Simulation summary

Compound; Space group; Case; Functional; Remark; Result
trigonal CdHgZnS₃; P3m1, no. 156; +2% isotropic strain within the (0001) plane; PET-MAD-S 1.6 (machine-learned potential); -; "strain energy per atom 5.633 meV atom⁻¹; avg. in-plane stress (+ = tension) 1.884 GPa"
rhombohedral HfZrN₂; R3̄m, no. 166; -2.25% isotropic strain within the (0001) plane; PET-OMAD-S (machine-learned potential); -; "strain energy per atom 13.97 meV atom⁻¹; avg. in-plane stress (+ = tension) -8.755 GPa"
WMoN2; Pnnm; +1.6% biaxial strain in the (001) plane; DFT (PBE); doubtful; strain energy per atom 11.08 meV atom⁻¹
Li2NiMn3O8; R-3m; +1% biaxial strain in the (0001) plane, other dimensions held; HSE06 hybrid DFT; "not the ground state; doubtful: it includes the strain energy of another functional's geometry"; strain energy per atom 7.461 meV atom⁻¹
rhombohedral RhPt; R3̄m, no. 166; strained +3.6% in shear between [11̄00] and [112̄0]; PET-OMAD-S (machine-learned potential); -; "strain energy per atom 7.155 meV atom⁻¹; shear stress 4.486 GPa"
TaPtS3Se; -; sheet, -1% biaxial strain in its plane; MACE-MPA-0 (machine-learned potential); -; "strain energy per atom 2.480 meV atom⁻¹; average in-plane stress (tensile positive) -1.167 N/m"
tetragonal Cs₃ZnCl₅; I4/mcm, no. 140; -1.5% [110] uniaxial strain; MACE-MPA-0+D3(BJ) (machine-learned potential); -; "strain energy per atom 0.372 meV atom⁻¹; uniaxial tensile stress (negative in compression) -0.234 GPa"
rhombohedral PbSc₂B₂O₇; R32, no. 155; +2% [0001] uniaxial strain; PET-OMAD-S (machine-learned potential); -; "strain energy per atom 1.293 meV atom⁻¹; uniaxial tensile stress (negative in compression) 1.247 GPa"
MoW₃S₂Se₆; -; ultrathin sheet, biaxially strained in plane by +1.5%; Stillinger-Weber (force field); -; "strain energy per atom 6.169 meV atom⁻¹; average in-plane stress (tensile positive) 2.079 N/m"
tetragonal Hf₃CrC₂N₂; P4mm, no. 99; -1% isotropic strain within the (001) plane; DFT (PBE); doubtful; strain energy per atom 4.180 meV atom⁻¹
TiO₂-B; -; +1.2% [001] uniaxial strain; CHGNet 0.3.0 (machine-learned potential); -; "strain energy per atom 0.785 meV atom⁻¹; uniaxial tensile stress (negative in compression) 1.807 GPa"
rhombohedral SnGe₃; R3m, no. 160; +2% isotropic strain within the (112̄0) plane; PET-MAD-S 1.6 (machine-learned potential); -; "strain energy per atom 6.923 meV atom⁻¹; avg. in-plane stress (+ = tension) 2.067 GPa"
rhombohedral HfTi₂V₂N₅; R3̄m, no. 166; -0.8% [0001] uniaxial strain; PET-OMat-S (machine-learned potential); -; "strain energy per atom 0.614 meV atom⁻¹; uniaxial tensile stress (negative in compression) -2.521 GPa"
Ga2BAs3; P3m1; +2.4% biaxial strain in the (10-10) plane; PET-MAD-S 1.6 (machine-learned potential); -; "strain energy per atom 12.69 meV atom⁻¹; avg. in-plane stress (+ = tension) 4.082 GPa"
rock-salt TaC; Fm3̄m, no. 225; +0.75% [111] uniaxial strain; DFT (PBE); doubtful: it includes the strain energy of another functional's geometry; strain energy per atom -0.692 meV atom⁻¹
InGa5N6; Cm; +4.5% biaxial strain in the (001) plane; GFN1-xTB (tight binding); -; "strain energy per atom 25.55 meV atom⁻¹; avg. in-plane stress (+ = tension) 6.375 GPa"